Calculated properties

compound  symmetry  method  density [g cm⁻³]  total DOS at the Fermi energy [per eV per atom]
PrCoGa3  I4mm  LDA  7.80  0.78